Calculated properties

amorphous InGaZnO4 of low density (5.24 g/cm³), O atom (of those within 4 Å) whose 1s level changes most at an O vacancy (charge 0)
functional: r2SCAN with half a core hole
remark: such values missed their lab check; a learned potential made the glass; some sites include a lasting rearrangement of the glass
shift of the centroid of the O K-edge absorption (relative to the same atom without the defect, mean over 17 sites): -0.03 eV
shift of the centroid of the O K-edge absorption (relative to the same atom without the defect, lowest of 17 sites): -0.40 eV
shift of the centroid of the O K-edge absorption (relative to the same atom without the defect, highest of 17 sites): 0.61 eV
scatter (1σ) of the shift of the centroid of the O K-edge absorption (over 17 sites): 0.30 eV
shift of the centroid of the O K-edge absorption (relative to the same atom without the defect, mean over the 4 sites where it's bonded to 1 In and 2 Ga): 0.23 eV
shift of the centroid of the O K-edge absorption (relative to the same atom without the defect, mean over the 3 sites where it's bonded to 1 In, 1 Ga and 1 Zn): -0.10 eV